- monoclinic hafnium oxide (space group #14), tin–lithium complex (Sn(Hf)–Liᵢ): r²SCAN metastable donor level (+/0) above Ev 3.78 eV, metastable acceptor level (0/−) above Ev 3.34 eV
- SCBO (SrCu₂(BO₃)₂) (space group #121), (001) facet, top layer half a plane of Sr, then CuO, from the bulk band edges: HSE06 ionisation energy 4.30 eV
- Ba₂Cu₃P₄ (space group #72), (010) facet, top layer half a plane of Cu, then Ba: r²SCAN azimuthally averaged tensile surface stress 0.6 N/m
- SmOF (space group R-3m), O vacancy: r²SCAN with HSE06 band edges (remark: further charges may be stable) no. of unpaired e⁻ (charge +2) 0.00, no. of unpaired e⁻ (charge +1) 1, no. of unpaired e⁻ (charge 0) 0.00, no. of unpaired e⁻ (charge -1) 1
- Zn₂GaO₂N (space group #36), (110) facet, top layer ZnO, then ZnO, from the bulk band edges: HSE06 ionisation energy 6.60 eV
- 2H-WS2 (space group P63/mmc), Ta on W's site next to interstitial H: r²SCAN association energy ((Ta(W)-Hᵢ) (q = 0) from Ta(W) (q = -1) + Hᵢ (q = +1), energy released on pairing) 0.79 eV
- aluminum nitride (AlN), beryllium–sulfur complex (BeAl–SN): HSE06 (remark: at or just beyond a band edge in HSE06) acceptor level (0/−) above Ev 5.77 eV, acceptor level (0/−) below Ec -0.17 eV
- 4H-SiC (space group P63mc), B on C's site next to interstitial F: HSE06 (remark: B_C–F_i(+4) may not be converged) association energy ((B(C)-Fᵢ) (q = +4) from B(C) (q = +1) + Fᵢ (q = +1) + 2 h⁺, energy released on pairing) 2.77 eV
- Ca₀.₈₇₅La₀.₁₂₅VO₃ (space group #62), randomly substituted solid solution: r²SCAN+U ΔHf -2.99 eV per atom
- silicon (Si), zinc–hydrogen complex (Zn(Si)–Hᵢ): r²SCAN acceptor level (0/−) above Ev 0.13 eV
- ordered Mg₀.₅Cd₀.₅Se (space group #156), selenium vacancy (VSe), 1a site at x = 0, y = 0, z = 0.63, growth conditions giving the lowest defect formation energy: r²SCAN+rVV10 with HSE06 band edges formation energy (EF = Eg/2) 1.31 eV
- alpha-manganese orthogermanate, (100) facet, top layer Mn, then 2 O, from the bulk band edges: HSE06 E_vac − E_CBM 2.41 eV
- indium arsenide (InAs), iodine atom occupying an arsenic lattice site (IAs), growth conditions most conducive to defect formation: r²SCAN+rVV10 with HSE06 band edges (remark: further charges may be stable) formation energy E_f of the defect with charge +2 for a Fermi level at the top of the valence band 0.05 eV, formation energy E_f of the defect with charge +1 for a Fermi level at the top of the valence band 0.47 eV, formation energy E_f of the defect with charge 0 for a Fermi level at the top of the valence band 0.89 eV
- TaMnIrPt (space group #47), (001) facet, top layer TaIr, then MnPt: r²SCAN electron work function 4.84 eV
- Cd4Te3S (space group Pmn21), (010) surface, ending in Cd over Te: r²SCAN+rVV10 out-of-plane displacement of outer cadmium atoms (positive away from the slab centre) -0.76 Å
- La₂Bi (space group #139), (110) facet, top layer LaBi, then La: r²SCAN+rVV10 electron work function 3.33 eV
- monoclinic lanthanum vanadate, oxygen self-interstitial (Oᵢ): r²SCAN with HSE06 band edges (remark: further charges may be stable) emission FWHM at 300 K for hole capture in charge state -2 0.70 eV
- MgAlBO₄ (space group #62), (110) facet, top layer BO, then 2 O and O, from the bulk band edges: HSE06 E_vac − E_CBM 0.65 eV
- BaMgZn2Al (space group I-4m2), (112) surface, ending in Zn over BaMgAl: r²SCAN azimuthally averaged tensile surface stress 0.4 N/m
- SnIrS (space group P21/c), (010) surface, ending in Sn over S, from the bulk band edges: HSE06 E_vac − E_CBM 4.38 eV
- Tm₃B₅O₁₂ (space group #53), hydrogen interstitial (Hᵢ), growth conditions most conducive to defect formation: r²SCAN with HSE06 band edges formation energy (EF = Eg/2) 1.16 eV
- Ba₂AgMoO₆ (space group #12), (201̄) facet, top layer half a plane of Ag, then BaO₂: r²SCAN azimuthally averaged tensile surface stress -0.1 N/m
- tantalum arsenide (TaAs) (space group #109), isolated Zr solute atom: r²SCAN (remark: it replaces Ta; with a chemical potential of -0.93 eV for the replaced atom) impurity solution energy relative to its pure element -1.93 eV
- niobium diarsenide (NbAs₂) (space group #12), (201̄) facet, top layer As, then As and Nb: r²SCAN out-of-plane displacement of outer arsenic atoms (positive away from the slab centre) -0.02 Å
- CsMn₂V₂O₇Cl (space group #28), (010) facet, top layer half a plane of Mn₂Cl₂, then Cs: r²SCAN+U m_loc of the uppermost Mn sites 3.91 Bohr magnetons
- Ba₅B₄O₁₀F₂ (space group #15), (100) facet, top layer half a plane of Ba, then O: r²SCAN surface energy 0.75 J/m^2
- CaIr2Ge2 (space group I4/mmm), (101) surface, ending in Ge over Ir: r²SCAN azimuthally averaged tensile surface stress -0.7 N/m
- KAgO (space group #139), silver-on-potassium antisite (AgK), growth conditions most conducive to defect formation: r²SCAN with HSE06 band edges formation energy (EF = Eg/2) 0.98 eV
- Ba₀.₁Ca₀.₉WO₄ (space group #88), randomly substituted solid solution: r²SCAN average volume per atom 13.4 A^3/atom
- ordered Mg₀.₂₅Cd₀.₇₅Te (space group #121), hydrogen interstitial (Hᵢ), growth conditions most conducive to defect formation: r²SCAN+rVV10 with HSE06 band edges formation energy E_f of the defect with charge +1 for a Fermi level at the top of the valence band 1.07 eV, formation energy E_f of the defect with charge -1 for a Fermi level at the top of the valence band 3.34 eV
- Hg₂P₃Cl (space group #15), (111̄) facet, top layer Hg, then Cl, from the bulk band edges: r²SCAN E_vac − E_CBM 4.43 eV
- C₄H₆CdClN₃O₃S (space group #2), (101̄) facet, top layer O (out of OH), then H (out of HS), S (out of HS), CO₂H, H (out of OH) and C: r²SCAN+rVV10 out-of-plane displacement of outer oxygen atoms (positive away from the slab centre) 0.03 Å